Simulation summary

Formula, Symmetry, Case, Theory, Remark, Result
InGa3Sb4, R3m, "Se substituting for Sb (site 2 of 4), 1 in 16", r2SCAN+SOC, doubtful: it includes the strain energy of another functional's geometry, ΔE_sub 0.04 eV
4H-tin disulfide, -, "Br-on-S substitution (site 1 of 2), 1 in every 16 substituted", PBE+D3(BJ), -, cell parameter a 3.690 Å; lattice constant c 11.76 Å; mean distance between the dopant and its 3 nearest neighbours 2.864 Å; volumetric strain based on volume per atom 2.321 %
Co2HfSi2, I4/mmm, "(100) surface, 7.4 Å film", PET-OMat-S (machine-learned potential), -, surface energy 2.45 J/m2
thortveitite-type scandium disilicate, -, "(110) slab, 10.3 Å thick", GGA-PBE, -, ionization potential 7.17 eV
CdZn2In2O6, R3m, "Mg substituting for Zn (site 1 of 2), 1 in 8", vdW-DF-cx, doubtful: it includes the strain energy of another functional's geometry, ΔE_sub -2.57 eV
copper tin oxide (CuSnO2), P4mm, -, PBE+D3(BJ), -, ΔH_f -0.82 eV per atom
intermetallic Mo12IrRhNi2, Fm-3, -, GGA-PBEsol, -, computed E_g 0.00 eV
magnesium germanium nitride, P3m1, "(11-20) slab, 9.6 Å thick", PBE+D3(BJ), -, CBM depth below vacuum 4.06 eV
MgHg2STe2, P3m1, -, r²SCAN, -, cell parameter a 4.486 Å; lattice constant c 10.83 Å; ρ_calc 6.268 g/cc; average nearest-neighbor distance 2.654 Å; minimum nearest-neighbour distance 2.424 Å
Sn4HfGe3N8, Pm, -, PET-OMat-S (machine-learned potential), -, average volume per atom 15.1 Å³/atom
ordered SnS1.25Te0.5Se0.25, -, nanosheet, PET-OMat-S (machine-learned potential), -, E_mix (reference: Sn4S5Se3 and Sn4S5Te3 sheets of the same type) 7.329 meV per atom
ytterbium silicide (YbSi), -, "(001)-oriented film, approximately 8 Å thick, with C on the outermost Si sites", GGA-PBEsol, doubtful, "near-Fermi-level density of states (DOS, window half-width ≈ 0.2 eV) 0.581 states/eV per atom"
barium manganese phosphide (BaMn2P2), I4/mmm, "(101) slab, 7.2 Å thick", r²SCAN, -, "near-Fermi-level density of states (DOS, window half-width ≈ 0.2 eV) 0.528 states/eV per atom; spin polarisation in the vicinity of the Fermi level 8.83 %; largest local magnetic moment (spin contribution) 2.994 Bohr magnetons"
ordered Mg0.5Hg0.5Te, P-4m2, -, revPBE, -, computed E_g 0.72 eV
AgCuO4, Imma, "(110) surface, 8.1 Å film", GGA-PBEsol, -, "near-Fermi-level density of states (DOS, window half-width ≈ 0.2 eV) 0.896 states/eV per atom"
Zn2AsI, P3m1, "(11-20) slab, 6.2 Å thick", GGA-PBEsol, -, computed E_g 1.78 eV
ordered Mg0.6Zn0.4O, C2/m, "(100) slab, 17.3 Å thick", GGA-PBEsol, -, average nearest-neighbor distance 2.039 Å; height difference between the highest and lowest nuclei in the film 16.39 Å; minimum nearest-neighbour distance 1.865 Å
intermetallic Ag2CuAl, P3m1, -, GGA-PBEsol, -, compression modulus 122 GPa
ordered Ge0.75Si0.25, P63mc, "(10-10) slab, film thickness: 10.3 Å, termination: H", GGA-PBE, -, ionization potential 4.43 eV
Ga2AlAs2Sb, P3m1, "(11-20) slab, 4.1 Å thick", GGA-PBEsol, -, CBM depth below vacuum 3.76 eV
ordered Ge1.5Si1.5N4, R3, "neutral vacant Ge site, 28 atoms per supercell", GGA-PBEsol, -, net spin magnetization integrated over the cell 4 Bohr magnetons
Nb2CN, P4/mmm, -, GGA-PBEsol, -, average volume per atom 10.8 Å³/atom
Hf3SSe5, R3, -, rSCAN, -, electron effective mass 0.51 m0
wurtzite silicon carbide, -, "(11-20) slab, film thickness: 9.3 Å, termination: H", GGA-PBEsol, -, CBM depth below vacuum 2.35 eV
ordered In0.25Ga0.25Al0.5Sb, Cm, "(010) slab, 11.0 Å thick", LDA, doubtful: it includes the strain energy of another functional's geometry, surface energy 0.62 J/m2
TaVSb2O10, Cm, -, PET-MAD-S 1.6 (machine-learned potential), -, average volume per atom 13.2 Å³/atom
Ga3AlN3P, Cm, "(010) slab, 5.0 Å thick", rev-vdW-DF2, doubtful: it includes the strain energy of another functional's geometry, surface energy 1.21 J/m2
Hf3SeS5, -, nanosheet, HSE, -, computed E_g 1.86 eV
VMoH, Cm, "(010) surface, 6.3 Å film", GGA-PBEsol, -, vacuum work function 4.11 eV
Nb3CN2, Amm2, "(010) slab, 4.6 Å thick", r²SCAN, -, average nearest-neighbor distance 2.015 Å; height difference between the highest and lowest nuclei in the film 3.484 Å; minimum nearest-neighbour distance 1.986 Å
ruthenium nickel silicide (RuNiSi4), P4/mmm, "(101) slab, 6.4 Å thick", r2SCAN+rVV10, -, vacuum work function 5.17 eV
Hf4SiCN2, C2/m, "neutral native C interstitial, 24-site supercell, all Δμ = 0 relative to the elemental phases", PET-OMAD-S (machine-learned potential), -, energy of formation 0.82 eV